First-principles data

When a suspended (001)-oriented film, 0.84 nm in thickness, of NiSi (Pnma) (12 atomic layers, both faces Si-terminated and cut 0.59 Å above the next Ni layer, with 5.9 H atoms/nm² adsorbed in an ordered layer on the top face, 300 K, current along [100]) is calculated with DFT-r2SCAN (remark: not checked against measurements), the width-normalised Sharvin conductance GSh/W is 3.83 G₀/nm, the ballistic electrical conductance divided by cross-section area is 0.355 ×10¹⁵ S/m², the ballistic conductance per unit area normalised by its bulk value is 0.548 and the CRTA conductivity divided by the bulk value at identical τ is 0.231.
We ran DFT-r2SCAN on a suspended (110)-oriented film, 1.21 nm in thickness, of NiAl (Pm-3m) (6 atomic layers, with 8.6 Cl atoms/nm² adsorbed in an ordered layer on the top face, 300 K, current along [1-10]) (remark: not checked against measurements; the adsorbed atoms are so close that they probably repel and overlap) and found that its ballistic electrical conductance per unit width with a rigid -0.2 eV shift of the Fermi level is 9.91 G₀/nm, its ballistic electrical conductance per unit width with a rigid -0.1 eV shift of the Fermi level is 9.64 G₀/nm, its ballistic electrical conductance per unit width with a rigid +0.1 eV shift of the Fermi level is 11.1 G₀/nm and its ballistic electrical conductance per unit width with a rigid +0.2 eV shift of the Fermi level is 11.1 G₀/nm.
When a suspended (100)-oriented film, 1.75 nm in thickness, of W (Im-3m) (11 atomic layers, 300 K, current along [001]) is calculated with PBEsol + non-self-consistent spin-orbit coupling on rescaled r2SCAN geometries (remark: not checked against measurements), the ballistic electrical conductance per unit width with a rigid -0.2 eV shift of the Fermi level is 14.2 G₀/nm, the ballistic electrical conductance per unit width with a rigid -0.1 eV shift of the Fermi level is 13.2 G₀/nm, the ballistic electrical conductance per unit width with a rigid +0.1 eV shift of the Fermi level is 13.0 G₀/nm and the ballistic electrical conductance per unit width with a rigid +0.2 eV shift of the Fermi level is 14.4 G₀/nm.
When a suspended (110)-oriented film, 1.9 nm in thickness, of RuAl (Pm-3m) (9 atomic layers, with 7.9 O atoms/nm² adsorbed in an ordered layer on the top face, 300 K, current along [1-10]) is calculated with PBEsol on rescaled r2SCAN geometries (remark: not checked against measurements; functionals differ widely on its moments), the width-normalised Sharvin conductance GSh/W is 19.8 G₀/nm, the ballistic electrical conductance divided by cross-section area is 0.811 ×10¹⁵ S/m², the ballistic conductance per unit area normalised by its bulk value is 0.592, the CRTA conductivity divided by the bulk value at identical τ is 0.454 and the ballistic conductance normalized to the clean-film value in the same crystallographic direction is 0.865.
When a free-standing 0.56 nm thick (111) film of PtAl (P213) (8 atomic layers, unlike faces with the top one Pt-terminated and cut 0.87 Å above the next Al layer, 300 K, current along [10-1]) is calculated with DFT-r2SCAN (remark: not checked against measurements), the width-normalised Sharvin conductance GSh/W is 3.31 G₀/nm, the ballistic electrical conductance divided by cross-section area is 0.455 ×10¹⁵ S/m², the ballistic conductance per unit area normalised by its bulk value is 2.32 and the CRTA conductivity divided by the bulk value at identical τ is 1.76.
When a suspended (0001)-oriented film, 0.8 nm in thickness, of MoP (P-6m2) (5 atomic layers, both faces P-terminated, 300 K, current along [11-20]) is calculated with PBEsol on rescaled r2SCAN geometries (remark: not checked against measurements), the ballistic electrical conductance per unit width with a rigid -0.2 eV shift of the Fermi level is 11.1 G₀/nm, the ballistic electrical conductance per unit width with a rigid -0.1 eV shift of the Fermi level is 11.0 G₀/nm, the ballistic electrical conductance per unit width with a rigid +0.1 eV shift of the Fermi level is 5.67 G₀/nm and the ballistic electrical conductance per unit width with a rigid +0.2 eV shift of the Fermi level is 3.72 G₀/nm.
When a suspended (10-10)-oriented film, 1.88 nm in thickness, of Ru (P6₃/mmc) (16 atomic layers, both faces Ru-terminated and cut 0.78 Å above the next layer, 300 K, current along [1-210]) is calculated with DFT-r2SCAN (remark: not checked against measurements; magnetic here, unlike the bulk, perhaps spuriously; functionals differ widely on its moments), the ballistic electrical conductance per unit width with a rigid -0.2 eV shift of the Fermi level is 32.0 G₀/nm, the ballistic electrical conductance per unit width with a rigid -0.1 eV shift of the Fermi level is 32.2 G₀/nm, the ballistic electrical conductance per unit width with a rigid +0.1 eV shift of the Fermi level is 30.7 G₀/nm and the ballistic electrical conductance per unit width with a rigid +0.2 eV shift of the Fermi level is 30.5 G₀/nm.
We ran DFT-r2SCAN on a suspended (110)-oriented film, 1.78 nm in thickness, of Mo (Im-3m) (8 atomic layers, with 7.1 H atoms/nm² adsorbed in an ordered layer on the top face, 300 K, current along [1-1-1]) (remark: not checked against measurements) and found that its ballistic electrical conductance per unit width with a rigid -0.2 eV shift of the Fermi level is 25.0 G₀/nm, its ballistic electrical conductance per unit width with a rigid -0.1 eV shift of the Fermi level is 26.0 G₀/nm, its ballistic electrical conductance per unit width with a rigid +0.1 eV shift of the Fermi level is 27.2 G₀/nm and its ballistic electrical conductance per unit width with a rigid +0.2 eV shift of the Fermi level is 29.0 G₀/nm.
We ran PBEsol + non-self-consistent spin-orbit coupling on rescaled r2SCAN geometries on a free-standing 0.69 nm thick (100) film of NbAs (I41md) (4 atomic layers, 300 K, current along [001]) (remark: not checked against measurements; a slightly lower magnetic state may exist) and found that its width-normalised Sharvin conductance GSh/W is 2.03 G₀/nm, its ballistic electrical conductance divided by cross-section area is 0.229 ×10¹⁵ S/m², its ballistic conductance per unit area normalised by its bulk value is 11.4 and its CRTA conductivity divided by the bulk value at identical τ is 9.41.
When a free-standing 0.37 nm thick (101) film of Mo2N (I41/amd) (6 atomic layers, both faces Mo-terminated and cut 0.94 Å above the next Mo/N layer, 300 K, current along [1-1-1]) is calculated with PBEsol on rescaled r2SCAN geometries (remark: not checked against measurements), the ballistic electrical conductance per unit width with a rigid -0.2 eV shift of the Fermi level is 5.14 G₀/nm, the ballistic electrical conductance per unit width with a rigid -0.1 eV shift of the Fermi level is 5.55 G₀/nm, the ballistic electrical conductance per unit width with a rigid +0.1 eV shift of the Fermi level is 5.66 G₀/nm and the ballistic electrical conductance per unit width with a rigid +0.2 eV shift of the Fermi level is 4.77 G₀/nm.
When a suspended (001)-oriented film, 1.93 nm in thickness, of Al₃Ti (I4/mmm) (D022 structure, 9 atomic layers, both faces Al-terminated, 300 K, current along [010]) is calculated with PBEsol on rescaled r2SCAN geometries (remark: not checked against measurements), the width-normalised Sharvin conductance GSh/W is 8.29 G₀/nm, the ballistic electrical conductance divided by cross-section area is 0.334 ×10¹⁵ S/m², the ballistic conductance per unit area normalised by its bulk value is 0.608 and the CRTA conductivity divided by the bulk value at identical τ is 0.491.
When a free-standing 1.02 nm thick (100) film of Al3Sc (Pm-3m) (5 atomic layers, both faces Al-terminated, with 6 H atoms/nm² adsorbed in an ordered layer on the top face, 300 K, current along [010]) is calculated with RPBE on rescaled r2SCAN geometries (remark: not checked against measurements), the width-normalised Sharvin conductance GSh/W is 7.89 G₀/nm, the ballistic electrical conductance divided by cross-section area is 0.591 ×10¹⁵ S/m², the ballistic conductance per unit area normalised by its bulk value is 1.03, the CRTA conductivity divided by the bulk value at identical τ is 0.784 and the ballistic conductance normalized to the clean-film value in the same crystallographic direction is 1.10.
We ran RPBE on rescaled r2SCAN geometries on a free-standing 0.78 nm thick (001) film of MoSi2 (I4/mmm) (6 atomic layers, both faces Si-terminated and cut 1.29 Å above the next Mo layer, with 9.7 O atoms/nm² adsorbed in an ordered layer on the top face, 300 K, current along [110]) (remark: not checked against measurements; partly reconstructed from the ideal cut) and found that its width-normalised Sharvin conductance GSh/W is 2.72 G₀/nm, its ballistic electrical conductance divided by cross-section area is 0.268 ×10¹⁵ S/m², its ballistic conductance per unit area normalised by its bulk value is 2.31 and its CRTA conductivity divided by the bulk value at identical τ is 1.31.
When a free-standing 1.85 nm thick (0001) film of WC (P-6m2) (13 atomic layers, both faces W-terminated, 300 K, current along [1-100]) is calculated with RPBE on rescaled r2SCAN geometries (remark: not checked against measurements), the width-normalised Sharvin conductance GSh/W is 8.12 G₀/nm, the ballistic electrical conductance divided by cross-section area is 0.338 ×10¹⁵ S/m², the ballistic conductance per unit area normalised by its bulk value is 1.23 and the CRTA conductivity divided by the bulk value at identical τ is 1.26.
When a suspended (111)-oriented film, 0.46 nm in thickness, of Mo₃Si (Pm-3n) (7 atomic layers, both faces Si-terminated, 300 K, current along [1-21]) is calculated with PBEsol + non-self-consistent spin-orbit coupling on rescaled r2SCAN geometries (remark: not checked against measurements), the ballistic electrical conductance per unit width with a rigid -0.2 eV shift of the Fermi level is 1.25 G₀/nm, the ballistic electrical conductance per unit width with a rigid -0.1 eV shift of the Fermi level is 2.04 G₀/nm, the ballistic electrical conductance per unit width with a rigid +0.1 eV shift of the Fermi level is 2.57 G₀/nm and the ballistic electrical conductance per unit width with a rigid +0.2 eV shift of the Fermi level is 1.75 G₀/nm.
When a free-standing 4 nm thick (111) film of Ir (Fm-3m) (18 atomic layers, 300 K, current along [10-1]) is calculated with PBEsol on rescaled r2SCAN geometries (remark: not checked against measurements; a lower magnetic state may have been missed), the ballistic electrical conductance per unit width with a rigid -0.2 eV shift of the Fermi level is 89.6 G₀/nm, the ballistic electrical conductance per unit width with a rigid -0.1 eV shift of the Fermi level is 90.9 G₀/nm, the ballistic electrical conductance per unit width with a rigid +0.1 eV shift of the Fermi level is 89.5 G₀/nm and the ballistic electrical conductance per unit width with a rigid +0.2 eV shift of the Fermi level is 90.3 G₀/nm.
When a suspended (110)-oriented film, 4.02 nm in thickness, of IrAl (Pm-3m) (19 atomic layers, 300 K, current along [1-10]) is calculated with RPBE on rescaled r2SCAN geometries (remark: not checked against measurements), the ballistic electrical conductance per unit width with a rigid -0.2 eV shift of the Fermi level is 13.8 G₀/nm, the ballistic electrical conductance per unit width with a rigid -0.1 eV shift of the Fermi level is 14.0 G₀/nm, the ballistic electrical conductance per unit width with a rigid +0.1 eV shift of the Fermi level is 15.2 G₀/nm and the ballistic electrical conductance per unit width with a rigid +0.2 eV shift of the Fermi level is 18.9 G₀/nm.
When a suspended (10-10)-oriented film, 1.27 nm in thickness, of TaN (P-6m2) (10 atomic layers, unlike faces with the top one Ta-terminated, 300 K, current along [1-210]) is calculated with DFT-r2SCAN (remark: not checked against measurements; a slightly lower magnetic state may exist), the width-normalised Sharvin conductance GSh/W is 8.26 G₀/nm, the ballistic electrical conductance divided by cross-section area is 0.503 ×10¹⁵ S/m², the ballistic conductance per unit area normalised by its bulk value is 14.1 and the CRTA conductivity divided by the bulk value at identical τ is 13.4.
We ran PBEsol on rescaled r2SCAN geometries on a suspended (010)-oriented film, 0.31 nm in thickness, of RhSi (Pnma) (2 atomic layers, 300 K, current along [100]) (remark: not checked against measurements; very sensitive to the Fermi level) and found that its ballistic electrical conductance per unit width with a rigid -0.2 eV shift of the Fermi level is 2.67 G₀/nm, its ballistic electrical conductance per unit width with a rigid -0.1 eV shift of the Fermi level is 2.57 G₀/nm, its ballistic electrical conductance per unit width with a rigid +0.1 eV shift of the Fermi level is 1.64 G₀/nm and its ballistic electrical conductance per unit width with a rigid +0.2 eV shift of the Fermi level is 2.20 G₀/nm.
We ran DFT-PBEsol on a suspended (110)-oriented film, 3.05 nm in thickness, of Pt (Fm-3m) (22 atomic layers, 300 K, current along [1-10]) (remark: not checked against measurements) and found that its ballistic electrical conductance per unit width with a rigid -0.2 eV shift of the Fermi level is 70.8 G₀/nm, its ballistic electrical conductance per unit width with a rigid -0.1 eV shift of the Fermi level is 76.2 G₀/nm, its ballistic electrical conductance per unit width with a rigid +0.1 eV shift of the Fermi level is 65.6 G₀/nm and its ballistic electrical conductance per unit width with a rigid +0.2 eV shift of the Fermi level is 55.0 G₀/nm.
We ran DFT-r2SCAN on a suspended (111)-oriented film, 3.07 nm in thickness, of CoSi₂ (Fm-3m) (30 atomic layers, both faces Si-terminated and cut 0.77 Å above the next Co layer, with 8.2 F atoms/nm² adsorbed in an ordered layer on the top face, 300 K, current along [1-21]) (remark: not checked against measurements) and found that its width-normalised Sharvin conductance GSh/W is 27.8 G₀/nm, its ballistic electrical conductance divided by cross-section area is 0.702 ×10¹⁵ S/m², its ballistic conductance per unit area normalised by its bulk value is 0.865, its CRTA conductivity divided by the bulk value at identical τ is 0.718 and its ballistic conductance normalized to the clean-film value in the same crystallographic direction is 0.923.
When a free-standing 0.41 nm thick (110) film of RuSi (Pm-3m) (2 atomic layers, 300 K, current along [1-10]) is calculated with PBEsol + non-self-consistent spin-orbit coupling on rescaled r2SCAN geometries (remark: not checked against measurements), the width-normalised Sharvin conductance GSh/W is 4.89 G₀/nm, the ballistic electrical conductance divided by cross-section area is 0.920 ×10¹⁵ S/m², the ballistic conductance per unit area normalised by its bulk value is 2.14 and the CRTA conductivity divided by the bulk value at identical τ is 1.06.
We ran PBEsol + non-self-consistent spin-orbit coupling on rescaled r2SCAN geometries on a suspended (110)-oriented film, 0.68 nm in thickness, of WSi₂ (I4/mmm) (3 atomic layers, with 5.6 N atoms/nm² adsorbed in an ordered layer on the top face, 300 K, current along [1-10]) (remark: not checked against measurements) and found that its width-normalised Sharvin conductance GSh/W is 5.52 G₀/nm, its ballistic electrical conductance divided by cross-section area is 0.628 ×10¹⁵ S/m², its ballistic conductance per unit area normalised by its bulk value is 4.76, its CRTA conductivity divided by the bulk value at identical τ is 1.94 and its ballistic conductance normalized to the clean-film value in the same crystallographic direction is 0.845.
We ran RPBE on rescaled r2SCAN geometries on a suspended (001)-oriented film, 0.64 nm in thickness, of TiSi₂ (Fddd) (with a the shortest axis and c the longest, 3 atomic layers, with 5.1 F atoms/nm² adsorbed in an ordered layer on the top face, 300 K, current along [100]) (remark: not checked against measurements; functionals differ widely on its moments) and found that its ballistic electrical conductance per unit width with a rigid -0.2 eV shift of the Fermi level is 3.08 G₀/nm, its ballistic electrical conductance per unit width with a rigid -0.1 eV shift of the Fermi level is 3.17 G₀/nm, its ballistic electrical conductance per unit width with a rigid +0.1 eV shift of the Fermi level is 4.40 G₀/nm and its ballistic electrical conductance per unit width with a rigid +0.2 eV shift of the Fermi level is 5.32 G₀/nm.
When a suspended (111)-oriented film, 1.86 nm in thickness, of Cu (Fm-3m) (9 atomic layers, with 9 O atoms/nm² adsorbed in an ordered layer on the top face, 300 K, current along [10-1]) is calculated with RPBE on rescaled r2SCAN geometries (remark: not checked against measurements; functionals differ widely on its moments), the ballistic electrical conductance per unit width with a rigid -0.2 eV shift of the Fermi level is 18.4 G₀/nm, the ballistic electrical conductance per unit width with a rigid -0.1 eV shift of the Fermi level is 19.3 G₀/nm, the ballistic electrical conductance per unit width with a rigid +0.1 eV shift of the Fermi level is 18.5 G₀/nm and the ballistic electrical conductance per unit width with a rigid +0.2 eV shift of the Fermi level is 18.9 G₀/nm.
When a suspended (111)-oriented film, 1.86 nm in thickness, of NiSi₂ (Fm-3m) (18 atomic layers, both faces Si-terminated and cut 0.78 Å above the next Ni layer, 300 K, current along [10-1]) is calculated with DFT-r2SCAN (remark: not checked against measurements), the width-normalised Sharvin conductance GSh/W is 11.4 G₀/nm, the ballistic electrical conductance divided by cross-section area is 0.473 ×10¹⁵ S/m², the ballistic conductance per unit area normalised by its bulk value is 0.858 and the CRTA conductivity divided by the bulk value at identical τ is 0.675.
When a free-standing 1.87 nm thick (101) film of CuAl2 (I4/mcm) (30 atomic layers, both faces Al-terminated and cut 0.34 Å above the next Cu layer, 300 K, current along [010]) is calculated with DFT-r2SCAN (remark: not checked against measurements), the ballistic electrical conductance per unit width with a rigid -0.2 eV shift of the Fermi level is 14.0 G₀/nm, the ballistic electrical conductance per unit width with a rigid -0.1 eV shift of the Fermi level is 14.7 G₀/nm, the ballistic electrical conductance per unit width with a rigid +0.1 eV shift of the Fermi level is 13.5 G₀/nm and the ballistic electrical conductance per unit width with a rigid +0.2 eV shift of the Fermi level is 14.3 G₀/nm.
When a suspended (100)-oriented film, 0.66 nm in thickness, of Ta (Im-3m) (4 atomic layers, 300 K, current along [011]) is calculated with DFT-r2SCAN (remark: not checked against measurements), the width-normalised Sharvin conductance GSh/W is 5.78 G₀/nm, the ballistic electrical conductance divided by cross-section area is 0.677 ×10¹⁵ S/m², the ballistic conductance per unit area normalised by its bulk value is 0.398 and the CRTA conductivity divided by the bulk value at identical τ is 0.259.
When a suspended (111)-oriented film, 4.05 nm in thickness, of Au (Fm-3m) (17 atomic layers, 300 K, current along [1-21]) is calculated with PBEsol + non-self-consistent spin-orbit coupling on rescaled r2SCAN geometries (remark: not checked against measurements), the ballistic electrical conductance per unit width with a rigid -0.2 eV shift of the Fermi level is 42.7 G₀/nm, the ballistic electrical conductance per unit width with a rigid -0.1 eV shift of the Fermi level is 43.2 G₀/nm, the ballistic electrical conductance per unit width with a rigid +0.1 eV shift of the Fermi level is 44.0 G₀/nm and the ballistic electrical conductance per unit width with a rigid +0.2 eV shift of the Fermi level is 44.2 G₀/nm.
We ran RPBE on rescaled r2SCAN geometries on a suspended (100)-oriented film, 0.5 nm in thickness, of Nb (Im-3m) (3 atomic layers, 300 K, current along [011]) (remark: not checked against measurements) and found that its ballistic electrical conductance per unit width with a rigid -0.2 eV shift of the Fermi level is 8.59 G₀/nm, its ballistic electrical conductance per unit width with a rigid -0.1 eV shift of the Fermi level is 8.33 G₀/nm, its ballistic electrical conductance per unit width with a rigid +0.1 eV shift of the Fermi level is 5.75 G₀/nm and its ballistic electrical conductance per unit width with a rigid +0.2 eV shift of the Fermi level is 4.56 G₀/nm.
When a suspended (11-20)-oriented film, 0.65 nm in thickness, of Pd₂Si (P-62m) (10 atomic layers, unlike faces with the top one Pd-terminated and cut 0.44 Å above the next Pd layer, 300 K, current along [0001]) is calculated with PBEsol on rescaled r2SCAN geometries (remark: not checked against measurements), the width-normalised Sharvin conductance GSh/W is 4.63 G₀/nm, the ballistic electrical conductance divided by cross-section area is 0.557 ×10¹⁵ S/m², the ballistic conductance per unit area normalised by its bulk value is 1.17 and the CRTA conductivity divided by the bulk value at identical τ is 0.865.
We ran DFT-r2SCAN on a suspended (111)-oriented film, 0.61 nm in thickness, of TiN (Fm-3m) (5 atomic layers, both faces Ti-terminated, 300 K, current along [1-21]) (remark: not checked against measurements; magnetic here, unlike the bulk, perhaps spuriously) and found that its ballistic electrical conductance per unit width with a rigid -0.2 eV shift of the Fermi level is 5.17 G₀/nm, its ballistic electrical conductance per unit width with a rigid -0.1 eV shift of the Fermi level is 5.04 G₀/nm, its ballistic electrical conductance per unit width with a rigid +0.1 eV shift of the Fermi level is 5.79 G₀/nm and its ballistic electrical conductance per unit width with a rigid +0.2 eV shift of the Fermi level is 6.24 G₀/nm.